First-principles data

Ti4IrCu3 (P4mm)
functional: vdW-DF-cx
calculated energy gap: 0.00 eV